Calculated properties

## F migration along the N-terminated Rh(111)/TiN(111) coincidence interface, 16:13 lattice match, 13.9° rotation, strains of -0.4% and -0.4% in TiN
GGA-PBEsol results
remark: the same calculation in r2SCAN missed its lab check; an idealized interface; metastable, as the host can rebuild around the defect; some host atoms leave their sites in the lowest form
E(F_i) − E(most stable F state there): 1.45 eV